Simulation summary

Calculations on Ti₄Pd₂In₅ [P2/m] with r2SCAN yield a mean Bader basin volume (Ti) of 12.2 Å³, a mean Bader basin volume (Pd) of 20.4 Å³ and a mean Bader basin volume (In) of 23.9 Å³.